First-principles data

Within GGA-PBEsol, Mn4CuC2As (P-6m2) (on the lattice of Mn4AuC2As) is found to have a density of states within about 0.2 eV of the Fermi level of 0.540 states/eV per atom, a spin polarisation near the Fermi level of -42.05 %, a shear modulus (Hill average) of 68.26 GPa, a Young's modulus (Hill average) of 176.5 GPa, an elastic constant C11 of 252.0 GPa and an elastic constant C12 of 85.78 GPa.

PdNiSn (P-62m) was studied in r²SCAN (remark: doubtful), where its density of states within about 0.2 eV of the Fermi level equals 0.361 states/eV per atom.

Within GGA-PBEsol, Co3Al2Si (P-3m1, no. 164) is found to have a density of states within about 0.2 eV of the Fermi level of 0.458 states/eV per atom, a spin polarisation near the Fermi level of 47.67 %, a largest spin moment on one atom of 0.451 μB, a magnetocrystalline anisotropy (positive for an easy axis) of 0.001 meV/atom, a magnetocrystalline anisotropy per volume (positive for an easy axis) of 0.018 MJ/m³ and an orbital moment of the most magnetic element of 0.013 μB.

ordered Ta0.1Nb0.9 (P4/mmm, no. 123) was studied in r²SCAN (remark: doubtful: the k-mesh, or the interpolation on it, may be too coarse), where its density of states within about 0.2 eV of the Fermi level equals 1.517 states/eV per atom.

AuAg (R-3m, no. 166) was studied in PBEsol+SOC, where its density of states within about 0.2 eV of the Fermi level equals 0.278 states/eV per atom and its mean Fermi velocity equals 13.01 10⁵ m/s.

Mg3NbAu4 (P4/mmm) was studied in r²SCAN, where its density of states within about 0.2 eV of the Fermi level equals 0.388 states/eV per atom, its shear modulus (Hill average) equals 44.25 GPa, its Young's modulus (Hill average) equals 117.2 GPa, its elastic constant C11 equals 150.1 GPa, its elastic constant C12 equals 87.67 GPa and its elastic constant C13 equals 97.92 GPa.

Within HSE, NiAs-type NbS (+3% uniaxial strain along [1-100], other dimensions held) is found to have a density of states within about 0.2 eV of the Fermi level of 0.541 states/eV per atom, a mean Fermi velocity of 6.592 10⁵ m/s, an energy relative to the unstrained cell of 11.29 meV/atom and a uniaxial stress, positive in tension of 7.979 GPa.

Ti3CoPt2Si3 (P3m1, no. 156) (-1% biaxial strain in the (0001) plane) was studied in GGA-PBEsol, where its density of states within about 0.2 eV of the Fermi level equals 0.512 states/eV per atom, its energy relative to the unstrained cell equals 2.050 meV/atom and its mean in-plane stress, positive in tension equals -2.108 GPa.

Pd2Pb3 (P63/mmc, no. 194) was studied in GGA-PBEsol, where its density of states within about 0.2 eV of the Fermi level equals 0.388 states/eV per atom, its shear modulus (Hill average) equals 22.69 GPa, its Young's modulus (Hill average) equals 62.36 GPa, its elastic constant C11 equals 103.7 GPa, its elastic constant C12 equals 68.78 GPa and its elastic constant C13 equals 71.12 GPa.

Ir (-3% biaxial strain in the (110) plane) was studied in DFT-LDA, where its density of states within about 0.2 eV of the Fermi level equals 0.833 states/eV per atom, its mean Fermi velocity equals 8.415 10⁵ m/s, its energy relative to the unstrained cell equals 72.48 meV/atom and its mean in-plane stress, positive in tension equals -28.74 GPa.

MoPd5 (Cmmm, no. 65) was studied in TM, where its density of states within about 0.2 eV of the Fermi level equals 0.876 states/eV per atom.

Within HSE06+D3(BJ), Sn3S3Se2Te (P3m1, no. 156) is found to have a density of states within about 0.2 eV of the Fermi level of 0.101 states/eV per atom.

Ag5Si (Amm2, no. 38) was studied in GGA-PBEsol, where its density of states within about 0.2 eV of the Fermi level equals 0.279 states/eV per atom.

Within DFT-LDA, In2AgAu3Sn3 (P3m1) (remark: doubtful) is found to have a density of states within about 0.2 eV of the Fermi level of 0.307 states/eV per atom.

Fe3GaN (Cmcm) was studied in GGA-PBEsol, where its density of states within about 0.2 eV of the Fermi level equals 0.837 states/eV per atom, its spin polarisation near the Fermi level equals -54.02 % and its largest spin moment on one atom equals 1.811 μB.

YRu2Cd3 (P6/mmm, no. 191) was studied in r²SCAN, where its density of states within about 0.2 eV of the Fermi level equals 0.999 states/eV per atom, its shear modulus (Hill average) equals 33.99 GPa, its Young's modulus (Hill average) equals 92.81 GPa, its elastic constant C11 equals 141.9 GPa, its elastic constant C12 equals 105.5 GPa and its elastic constant C13 equals 81.03 GPa.